Calculated properties

Crystal & Space group & Theory & Area of the smallest interface cell matching the ZnO(0001) substrate to within 2% [Å²] & ε_misfit on ZnO(0001) (best simple lattice match) [%] \\
\hline
Ta3CoB5 & Amm2, orthorhombic & r2SCAN & 91 & 3.2 \\